Simulation summary

[PBEsol on HSE06 geometries] diamond cubic silicon, Au-C pair (Au_Si–C_i), charge 0, spin 3/2, about Cs symmetry, nucleus: Si with 4 Si at 2.34 to 2.36 Å, 3.2 Å from the atom with the most spin, mean of 2 alike (remark: a state with opposed spins is lower; the ground state is unsure; not a gapped ground state in this method; the isotropic part lacks core polarization): A_iso(²⁹Si) = -10.5 MHz, A_dip(²⁹Si) (A∥ = A_iso + 2A_dip) = -1.41 MHz